r²SCAN with spin–orbit coupling gives C13H15FN2O2 (C2/c) a r2SCAN gap with the coupling of 2.20 eV. r²SCAN with spin–orbit coupling gives Cs₂Li₂HfS₄ (C2/m, #12) a r2SCAN gap with the coupling of 1.89 eV. r²SCAN with spin–orbit coupling predicts that C12H18O7 (P-1) has a r2SCAN gap with the coupling of 4.17 eV. r²SCAN with spin–orbit coupling predicts that Na₂ZnSi₂O₆ (C2/c, #15) has a r2SCAN gap with the coupling of 4.29 eV. r²SCAN with spin–orbit coupling predicts that B₃AsO₆ (C2, #5) has a r2SCAN gap with the coupling of 5.13 eV. r²SCAN with spin–orbit coupling predicts that FrCu₂BrCl₂ (P2₁/m, #11) has a r2SCAN gap with the coupling of 2.05 eV. r²SCAN with spin–orbit coupling predicts that mückeite (BiCuNiS₃) has a r2SCAN gap with the coupling of 0.40 eV. r²SCAN with spin–orbit coupling predicts that C13H13ClN4O (P-1) has a r2SCAN gap with the coupling of 2.80 eV.